Computed values

C$_{6}$NbTa$_{2}$Ti$_{3}$ in P2/m, no. 10 | LDA (VWN) (remark: doubtful: it includes the strain energy of another functional's geometry) | E$_{mix}$ (ref. TiTaC$_{2}$ and TiNbC$_{2}$, both P2/m): -1.332 meV/atom